First-principles data

## O vacancy near the amorphous-Al2O3/bixbyite-In2O3(001) interface, 4.7 Å into the bixbyite In2O3 from interface 1
HISS results
remark: one site in one model; shallow levels aren't counted
most stable charge state for E_F at the bixbyite In2O3 VBM: 2 e
most stable charge state for E_F at the bixbyite In2O3 CBM: 0.00 e